Compound, Space group, Method, Density of states within about 0.2 eV of the Fermi level [states/eV per atom]
TiCuAl2, P4/mmm, r²SCAN+SOC, 0.436